DFT results

Task: estimate the harmonic transition-state theory on optB88-vdW//rev-vdW-DF2 result for the loss of one F atom from adsorbed CF2C(O)CCO to the Cu(111) surface, leaving CFC(O)CCO* and F* (remark: the same calculation in rev-vdW-DF2 missed its lab check on barriers).
Answer: base-10 logarithm of the forward reaction rate constant in s⁻¹ at 200 °C 7.3, base-10 logarithm of the forward reaction rate constant in s⁻¹ at 300 °C 8.3, base-10 logarithm of the forward reaction rate constant in s⁻¹ at 400 °C 9.0 and log10 of the site-normalized backward rate constant in s⁻¹ at unit coverages, 300 °C 6.4